1. CdI2-type HfS<sub>2</sub>, (0001) plane strained biaxially by +1.5%: DFT-LDA electron band mass 0.59 m_0
2. 2H-WSe2 in P63/mmc: rVV10 electron band mass 0.52 m_0